DFT results

LAK on r2SCAN geometries predicts that an O atom (bonded to 1 In and 2 Ga; 3.49 Å from the defect) at interstitial H (charge -1; as a hydroxyl; nearest metals Ga at 2.4 Å, Zn at 2.6 Å, In at 2.8 Å, Ga at 3.1 Å and Zn at 3.3 Å) in non-crystalline InGaZnO₄ (remark: such values missed their lab check; a learned potential made the glass; metals trap two of the electrons, and in HSE06 such forms are almost never as stable as charge +1; includes a lasting rearrangement of the glass) has a ¹⁷O quadrupolar coupling constant C_Q of 5.27 MHz.